With PBEsol+DMFT, we obtain for a 2D sheet of MnSnSe₄ in P2/m, No. 10 (2-layer slab) a maximum long-time d-shell magnetic moment in the paramagnetic phase of 3.216 μB and a largest equal-time local magnetic moment of any d shell of 3.440 μB.
Measurements on RbSb (P212121) find a band gap of 0.88 eV. With r2SCAN meta-GGA, we obtain for RbSb in P2₁/c, No. 14 a calculated Eg^dir of 0.922 eV.